Cl-terminated Si(111), reaction GeCl2(g) + Cl* → GeCl3* (insertion in a surface bond) at a surface Si atom, 1.15 nm² cell
functional: transition-state theory on HSE06-D3(BJ)//r²SCAN+rVV10 with a ωB97M-V cluster correction
remark: not checked against measurements
log10 of the rate constant (s⁻¹) for reaction from the adsorbed state at 800 °C: 3.1
log10 of the rate constant (s⁻¹) for reaction from the adsorbed state at 1000 °C: 4.4